| crystal | system | theory | remark | calculated band gap E_g of the undoped host [eV] |
|---|---|---|---|---|
| ZnO (P63mc) at a doping level of 2.6×10²¹ cm⁻³ (6.25% substitution of Zn by As) | dopants neutral and periodically arranged, cell fixed at undoped r2SCAN, Wyckoff site symmetry m, no SOC | r2SCAN | not checked against measurements | 1.232 |
| GaN (P63mc) at a doping level of 1.2×10²¹ cm⁻³ (2.78% substitution of Ga by Pb) | periodically doped with neutral impurities, r2SCAN cell parameters from before doping, excluding SOC | r2SCAN | not checked against measurements | 2.327 |